{"formula": "planar-constrained hexagonal h-ZnS with 16.7% of the cations replaced by Mg", "case": "no applied stress, one SQS realization with cell contents Zn40Mg8S48", "xc": "r²SCAN+rVV10", "average AIM (Bader) charge of Zn [e]": 1.01, "average AIM (Bader) charge of Mg [e]": 1.69, "average AIM (Bader) charge of S [e]": -1.12}
{"formula": "zincblende ZnO with 8.33% of the anion sites occupied by S", "case": "Zn48O44S4 supercell, zero stress", "xc": "r²SCAN+rVV10", "average AIM (Bader) charge of Zn [e]": 1.25, "average AIM (Bader) charge of O [e]": -1.28, "average AIM (Bader) charge of S [e]": -0.99}
{"formula": "ZnO, layered hexagonal, buckling suppressed by constraint, Sc dopant on 8.33% and compensating V_cation on 4.17% of cation sites", "case": "no applied stress, one SQS realization with cell contents Zn42Sc4O48", "xc": "r²SCAN+rVV10", "average AIM (Bader) charge of Zn [e]": 1.31, "average AIM (Bader) charge of Sc [e]": 2.04, "average AIM (Bader) charge of O [e]": -1.32}
{"formula": "planar-constrained hexagonal h-ZnO with 25% of the cations replaced by Cd", "case": "+1% biaxial strain relative to the wurtzite phase's (0001) plane, one Zn36Cd12O48 SQS cell", "xc": "r²SCAN+rVV10", "average AIM (Bader) charge of Zn [e]": 1.30, "average AIM (Bader) charge of Cd [e]": 1.23, "average AIM (Bader) charge of O [e]": -1.28}
{"formula": "Ga-doped wurtzite Zn0.67Mg0.33O with Ga on 8.33% of cation sites and charge-compensating vacancies on 4.17% of cation sites", "case": "no applied stress, one SQS realization with cell contents Zn26Mg16Ga4O48", "xc": "r²SCAN+rVV10", "average AIM (Bader) charge of Zn [e]": 1.28, "average AIM (Bader) charge of Mg [e]": 1.74, "average AIM (Bader) charge of Ga [e]": 1.92, "average AIM (Bader) charge of O [e]": -1.43}